Simulation summary

rev-vdW-DF2 run on activated complex for nitrogen diffusion into the (210) face of TiSi terminated by silicon and titanium, axes b < c < a, the most weakly bound atom of an adsorbed layer of 10.3 N atoms/nm² (10 per cell), with the others left on the surface, between its most stable site on the surface and that up to 2.15 Å deep (remark: the layer reconstructs the surface, and other reconstructions may be lower) finished: maximum host-atom displacement induced by all N atoms in the cell = 2.22 Å, substrate distortion energy E_dist per cell from all nitrogen atoms combined = 8.80 eV
rev-vdW-DF2 run on subsurface interstitial B under the Ru(10-10) surface, 1.4 B atoms/nm², most stable site 2.15 to 4.3 Å deep finished: largest atomic displacement in the host lattice = 0.19 Å, deformation energy E_def of the host lattice = 0.90 eV
rev-vdW-DF2 run on F adatom on the Al-terminated RuAl(100) surface, F coverage 9.8 atoms/nm² (7 per cell), most weakly bound adatom at its most stable site, the rest staying adsorbed finished: maximum host-atom displacement induced by all F atoms in the cell = 0.80 Å, substrate distortion energy E_dist per cell from all fluorine atoms combined = 2.35 eV
rev-vdW-DF2 run on activated complex for nitrogen diffusion into the (0001) face of Ti5Si3 terminated by silicon and titanium, N overlayer of areal density 4.2 nm⁻² (2 atoms per cell), most weakly held atom between its optimal sites on the surface and no more than 2.15 Å beneath it, remainder left adsorbed (remark: a whole plane shifted sideways, so it may depend on the slab's size) finished: maximum host-atom displacement induced by all N atoms in the cell = 0.83 Å, substrate distortion energy E_dist per cell from all nitrogen atoms combined = 1.67 eV
rev-vdW-DF2 run on atomic sulfur incorporated interstitially just below the Si-terminated (111) facet of NiSi2, S: 2.0 at./nm², strongest-binding site 2.58–5.16 Å deep (remark: a whole plane shifted sideways, so it may depend on the slab's size) finished: largest atomic displacement in the host lattice = 0.71 Å, deformation energy E_def of the host lattice = 3.40 eV
rev-vdW-DF2 run on O at a subsurface interstitial site of the Ni/Si-terminated NiSi(010) surface, lattice parameters b < a < c, adsorbed O at 5.2 atoms/nm² (3 per cell), the weakest-bound one placed in its lowest-energy site up to 2.15 Å deep, others left on the surface (remark: a whole plane shifted sideways, so it may depend on the slab's size; metastable, as a structure with a displaced host atom lies lower) finished: maximum host-atom displacement induced by all O atoms in the cell = 0.93 Å, substrate distortion energy E_dist per cell from all oxygen atoms combined = 1.89 eV
rev-vdW-DF2 run on N at a subsurface interstitial site of the Al/Ni-terminated NiAl(110) surface, 4 N* per cell, areal density 5.7 nm⁻², weakest-binding one moved to its minimum-energy site 2.15–4.3 Å under the surface, other N* staying adsorbed finished: maximum host-atom displacement induced by all N atoms in the cell = 0.88 Å, substrate distortion energy E_dist per cell from all nitrogen atoms combined = 2.85 eV
rev-vdW-DF2 run on the transition state for diffusion of H into the Sc-terminated ScSi(010) surface, axes c < a < b, the most weakly bound atom of an adsorbed layer of 10.3 H atoms/nm² (6 per cell), with the others left on the surface, between its most stable site up to 2.15 Å deep and that 2.15 to 4.3 Å deep finished: maximum host-atom displacement induced by all H atoms in the cell = 0.31 Å, substrate distortion energy E_dist per cell from all hydrogen atoms combined = 0.98 eV
rev-vdW-DF2 run on activated complex for fluorine diffusion into the aluminum-terminated (110) face of Al3Ti, F overlayer of areal density 5.7 nm⁻² (4 atoms per cell), most weakly held atom between its optimal sites on the surface and no more than 2.15 Å beneath it, remainder left adsorbed finished: maximum host-atom displacement induced by all F atoms in the cell = 0.69 Å, substrate distortion energy E_dist per cell from all fluorine atoms combined = 1.56 eV